Simulation summary

hydroxylated α-Al$_2$O$_3$(0001) surface with 15.3 bridging OH groups per nm², B atom (bonded to 3 O of the surface) of the adsorbed product of the step O-H* + (O)2BCl* → (O)3B* + HCl (earlier: BCl3 binds at O-H and loses Cl as HCl, then the grafted group loses Cl as HCl to another O-H), areal coverage of 0.73 per square nanometer / PBEsol ΔSCF on r²SCAN+rVV10 geometries (remark: its lab check passed, but had no case like this; the product may have lower forms) / B 1s core ionization energy (relative to the vacuum level of the surface with no adsorbate, calibrated using one experimental peak): 196.21 eV
GaAs (space group F-43m), Fe on Ga's site at the As core of the Frank partial of vacancy type, Burgers vector 1/3⟨111⟩, line along ⟨110⟩, fault plane (111), lowest core structure found, one defect per 16.0 Å of line / HSE06 on r²SCAN geometries (remark: not checked against measurements) / most stable charge state at the dislocation core with the Fermi level at mid-gap: -1 e / thermodynamically stable defect charge state in bulk, midgap Fermi level: -1 e / ε(0/-1) − E$_{VBM}$ in the bulk: 0.36 eV
anatase titanium dioxide, V$_\text{Ti}$, net spin moment: 1 μB for charge -3, 0 μB for charge -4 / hybrid DFT (HSE06) (remark: one charge is never the lowest (negative U); from an extrapolated curve; such barriers missed their lab check, and real ones can be far lower) / Marcus activation energy for electron capture by the defect in charge state -3: 0.19 eV
Al2O3 on As-terminated In0.5Ga0.5As(001), As atom (bonded to 1 Ga at 2.42 Å, 1 Al at 2.47 Å and 1 In at 2.66 Å; 5.5 Å from the defect's centre; 1.0 Å into the In0.5Ga0.5As from the interface) at a regular As-As bond with added 2 H (charge 0; 1.2 Å into the In0.5Ga0.5As from the interface) in a stack / r²SCAN ΔSCF on HSE06 geometries (remark: atoms' shifts narrowly missed their lab check; one small model of the interface; the alloy is an ordered stand-in; atoms move off their sites) / As 3d core-level shift relative to the same atom in the defect-free structure: 0.24 eV
amorphous ternary oxide containing indium and zinc in a mole ratio of 2 to 1, In atom (with a share of the trapped electrons; neighbours O at 2.20, 2.23, 2.25 and 2.28 Å; nearest metal Zn at 2.56 Å; 2.7 Å from the defect) at interstitial H (charge -1; as a hydroxyl; nearest metals Zn at 2.5 Å, Zn at 2.7 Å, In at 2.7 Å, In at 3.0 Å and In at 3.0 Å) / DFT (r2SCAN) (remark: a learned potential made the glass; the structure isn't a minimum in HSE06; it may ionize in a larger cell; metals trap two of the electrons, and in HSE06 such forms are almost never as stable as charge +1; includes a lasting rearrangement of the glass) / number of s electrons gained within the atom's sphere on introducing the defect: 0.15
the reaction Al(C2H5)(CH3)* → Al(CH3)* + C2H5* on Al-terminated D023-ZrAl3(110) / harmonic transition-state theory on rev-vdW-DF2 (remark: this method missed its lab check on barriers) / decadic logarithm of the forward rate coefficient in s⁻¹ at 200 °C: 12.8 / decadic logarithm of the forward rate coefficient in s⁻¹ at 300 °C: 12.7 / decadic logarithm of the forward rate coefficient in s⁻¹ at 400 °C: 12.7 / log10 k$_b$ (s⁻¹ per site, unit coverages) at 300 °C: 10.7
the reaction AlH2(CH2CHCH2)* → AlH(CH2CHCH2)* + H* on Al-terminated NiAl(100) / rev-vdW-DF2 (remark: this method missed its lab check) / E$_{TS}$ − E$_{IS}$, with the adsorbed reactant as initial state: 0.45 eV / transition-state energy relative to the gas-phase reactant: -2.83 eV
beta-silicon nitride (space group P6$_3$/m, no. 176), P$_\text{Si}$-Ge$_\text{Si}$ associate, net spin moment: 0 μB for charge +1, 1 μB for charge 0 / DFT (r2SCAN) (remark: one charge is never the lowest (negative U); such energies were too low in their lab check) / vertical optical emission energy, conduction band to defect, charge +1 before capture: 0.12 eV / vertical optical ionization energy, electron to the conduction band, initial charge state 0: 2.60 eV / vertical photoluminescence energy for hole capture at charge 0: 2.39 eV / vertical valence-band-to-defect transition energy, initial charge +1: 4.87 eV
hydrogen interstitial defect in amorphous In-Hf-Zn oxide of metal composition In:Hf:Zn = 3:1:2, 145-atom supercell, sample 2 / HSE06 + transition-state theory with r²SCAN prefactors (remark: a learned potential made the glass; the activation energy is too high, to judge by measurements on In-Ga-Zn oxides) / E$_a$ from an Arrhenius fit of the defect diffusivity over 100–400 °C, charge state +1: 1.18 eV / log D$_0$ (base 10, D$_0$ in cm²/s) from the Arrhenius relation D = D$_0$ exp(-E$_a$/kT), q = +1, 100 to 400 °C: -0.6
wurtzite gallium nitride (space group P6$_3$mc, no. 186), N$_\text{Ga}$, charge -2, spin 1, about C1 symmetry, nucleus: Ga with 4 N at 1.91 to 1.93 Å, 1.91 Å from the atom with the most spin / PBEsol on HSE06 geometries (remark: the state is in doubt; the ground state is unsure; the isotropic part lacks core polarization) / gallium-69 contact hyperfine constant: 218 MHz / Ga-69 dipolar hyperfine constant A$_{dip}$ (A∥ = A$_{iso}$ + 2A_dip): 16.3 MHz
(Mg, Ta)-codoped t-Hf$_{0.5}$Zr$_{0.5}$O$_2$ (P42/nmc) with dopants on 6.25% and 12.5% of cation sites, respectively, fully relaxed Hf$_{13}$Zr$_{13}$Ta$_4$Mg$_2$O$_{64}$ supercell, one special quasi-random structure / DFT (PBEsol) (remark: the same calculation in r2SCAN+rVV10 missed its lab check; the tetragonal cell is distorted, and is tetragonal only on average) / mean strain-clamped static permittivity, electronic plus ionic: 45.8 / lowest principal low-frequency permittivity at constant strain, electronic plus ionic: 20.7 / intermediate principal value of the clamped static dielectric tensor: 48.9 / highest principal static relative permittivity at constant strain: 68.0
(2×2)-O/Ru(0001) (0.25 ML, hcp hollow), surface Ru atom (bonded to 9 Ru, and to C of the adsorbate; 1.2 Å below the adsorbate-free surface's top heavy atom) beside the adsorbed product of the step InMe3 → InMe2* + Me*, areal coverage of 0.99 per square nanometer / r²SCAN on r²SCAN+rVV10 geometries (remark: the product may have lower forms) / Bader atomic charge q(Ru) in the electronic ground state: 0.13 e / QTAIM charge of Ru in the presence of the core hole, including the hole's charge: -0.20 e
tetragonal P42/nmc HfO$_2$ with Ca substituting 6.25% of the cation sites and charge-compensating vacancies on 3.12% of the O sites, ε$_{xx}$ = ε$_{yy}$ = +2% referred to the polar phase's (111) plane, this phase's own lowest-energy orientation, one SQS realization, Hf$_{30}$Ca$_2$O$_{62}$ / DFT (r2SCAN) (remark: not checked against measurements; the tetragonal cell is distorted, and is tetragonal only on average) / calculated bandgap (counting any defect levels): 4.69 eV
monoclinic hafnium oxide (space group P2$_1$/c, no. 14), W$_\text{Hf}$-La$_\text{Hf}$ associate, lowest-energy structure taken separately for each charge / DFT (r2SCAN) (remark: not checked against measurements) / min eig(P$_{ij}$), elastic dipole tensor, q = +1, E$_F$ − E$_{VBM}$ = 0 (positive for expansion): 5.0 eV / intermediate principal value of the elastic dipole tensor (positive = expansive) for charge state +1, Fermi level at the VBM: 15.4 eV / largest principal value of the elastic dipole tensor in charge state +1 with the Fermi level at the VBM (positive for lattice expansion): 17.1 eV
clean Mo(110) surface, N atom (bonded to 2 C and Ta) of intact adsorbed Ta(NtBu)(NEt2)3, areal coverage of 0.65 per square nanometer / PBEsol ΔSCF on r²SCAN+rVV10 geometries (remark: its lab check passed, but had no case like this) / BE(N 1s) relative to the Fermi edge with single-line experimental calibration: 398.08 eV
polar o-HfO$_2$ co-doped on the cation sublattice with Al (6.25%) and W (3.12%), stress-free, one Hf$_{29}$Al$_2$WO$_{64}$ SQS, monodomain, 1 = long axis, 3 = polarization direction with fluorite as the nonpolar reference / r²SCAN+rVV10 / piezoelectric tensor component e33 at fixed internal coordinates: 0.58 C/m2 / e33^int: -2.30 C/m2 / clamped-ion elastic constant C33: 463 GPa